Calculated properties

| formula | functional | remark | result |
|---|---|---|---|
| SiGe (110)/InGaP₂ (112) [zincblende (110)] interface, coincidence cell 2 | r2SCAN+rVV10 | not checked against measurements | valence offset (film less substrate) 0.55 eV; conduction offset (film less substrate) -0.15 eV |
| Ir(001) on MgGa2O4(001) (spinel structure) | r2SCAN+rVV10 | this method failed a lab check: a work of adhesion's change between two substrates | work of separation 1.32 J/m²; work of adhesion (at most twice the metal's surface energy) 1.32 J/m²; contact angle 129 degrees |
| Cu (111) bonded to LiF (110) (rock salt type) | r2SCAN+rVV10 | this method failed a lab check: a work of adhesion's change between two substrates | work of separation 0.60 J/m²; work of adhesion (at most twice the metal's surface energy) 0.60 J/m²; contact angle 133 degrees |
| crystalline Ta3Be on amorphous HfO2 | r2SCAN meta-GGA | a learned potential made the glass | work function of the parted electrode 4.136 eV; unrelaxed work of separation 3.616 J/m² |
| CaHf₀.₅Sn₀.₅O₃/LaGaO₃ interface, (001) orientation, at the in-plane lattice constant of SrTiO₃ | a dielectric-dependent hybrid+SOC | - | hole barrier from the first layer into the second -0.575 eV; computed first layer's gap 7.037 eV; computed second layer's gap 5.777 eV |
| film of SiTe₂ (0001) on Sb₂Te₃ (0001) | r2SCAN+rVV10 | this method failed a lab check: work of separation | work of separation 0.26 J/m² |
| F-43m ScPdSb(110) on F-43m GaN(110) | r2SCAN+rVV10 | - | work of separation 1.70 J/m²; shortest distance across 2.07 Å; interface dipole -0.46 eV |
| P63mc AlN(10-10) on Fm-3m NbN(100) | r2SCAN+rVV10 | this method missed its lab check | static permittivity of the film's bulk crystal along the normal 7.74; electronic permittivity of the film's bulk crystal along the normal 4.19 |
| film of Sn (100) on VFeSb (110) | r2SCAN+rVV10 | - | shortest distance across 2.65 Å; interface dipole -0.07 eV |
| CaB₂O₄ (101) with a FeAl₃Si₂ (001) overlayer | r2SCAN+rVV10 with HSE06 band edges | this method failed a lab check: a barrier's change between two metals on one substrate | electron barrier 1.93 eV; hole barrier 5.29 eV |
| N-terminated diamond (100)–Nb₃Ga interface | r2SCAN with HSE06 band edges | this method failed its lab check | electron barrier 3.02 eV; hole barrier 2.28 eV |
| Na (110) bonded to Ca-terminated CaTiO₃ (010) (orthorhombic perovskite type) | r2SCAN+rVV10 with HSE06 band edges | - | electron barrier 0.38 eV |
| P63/mmc Tm(10-10) on Cmcm Gd3NbO7(010) | r2SCAN+rVV10 | this method failed a lab check: work of separation | work of separation 2.55 J/m² |
| amorphous B0.8Ta0.2O1.7 on Ga2AsP | r2SCAN meta-GGA | a learned potential made the glass; this method failed its lab check | insulator density 3.097 g/cm³; insulator's optical permittivity 2.491 |
| Si (100)–Zr₅Si₃ interface, with Be segregated at the interface | r2SCAN with HSE06 band edges | this method failed its lab check | electron barrier 0.35 eV; hole barrier 0.77 eV |
| AlP (110)/GaAs (110) interface | r2SCAN+rVV10 with HSE06 band edges | - | valence offset (film less substrate) -1.29 eV; conduction offset (film less substrate) -0.34 eV |